DFT results

formula; space group; case; method; remark; ΔE_sub [eV]
In5GaP5As; Cm; Se substituting for P (site 5 of 5), 1 in 15; hybrid DFT (HSE06); doubtful; 0.5
TiMo3S2Te6; Pm; Bi substituting for Mo (next to 2 S and 4 Te), 1 in 6; DFT (LDA); doubtful: it includes the strain energy of another functional's geometry; 3.2